tetragonal Sn2CuPdLa (space group #129); DFT-PBEsol (remark: without LO-TO splitting); top zone-centre optical mode 207 cm⁻¹
orthorhombic Zr3SiN (space group #63); DFT-PBEsol (remark: without LO-TO splitting); top zone-centre optical mode 566 cm⁻¹
monoclinic ZnLiRbO2 (space group #12); DFT-PBEsol (remark: without LO-TO splitting); top zone-centre optical mode 590 cm⁻¹
hexagonal Fr3OI (space group #194); PET-MAD-S 1.6 (machine-learned potential) (remark: without LO-TO splitting); top zone-centre optical mode 332 cm⁻¹